First-principles data

We ran GGA-PBEsol on wurtzite GaN:Sc with 33.3% cation substitution and Sc columns running along the c axis (unstrained Ga32Sc16N48 supercell) and found that its lattice constant a is 3.299 Å and its lattice constant c is 5.194 Å.

We ran LDA on polar Pca2₁ Hf0.5Zr0.5O2 containing Er on 6.25% of cation sites together with compensating O-site vacancies on 1.56% of O sites (film orientation (001), +2% biaxial strain, Hf15Zr15Er2O63 simulation cell, one quasi-random structure) (remark: not checked against measurements) and found that its lattice constant a is 5.310 Å, its lattice constant b is 5.111 Å and its lattice constant c is 4.973 Å.

We ran GGA-PBEsol on an anatase cell of 16 TiO2 units in which bismuth replaces 2 of the titanium atoms and 1 oxygen atom is missing (lowest-energy configuration found, relaxed to zero stress, space group P-1, parent anatase axes with a ≤ b) (remark: not checked against measurements; the anatase cell is partly reconstructed) and found that its lattice constant a is 3.744 Å, its lattice constant b is 3.831 Å, its lattice constant c is 10.005 Å, its volume per formula unit is 35.85 Å³ and its largest deviation of a cell angle from 90° is 2.3 degrees.

We ran r2SCAN+rVV10 on anatase-phase TiO2 in which zirconium replaces 6 of the titanium atoms in 8 formula units (P-1, one SQS, σij = 0, ideal anatase frame with a ≤ b) (remark: not checked against measurements) and found that its lattice constant a is 3.942 Å, its lattice constant b is 3.945 Å, its lattice constant c is 10.425 Å, its volume per formula unit is 40.53 Å³ and its largest deviation of a cell angle from 90° is 1.0 degrees.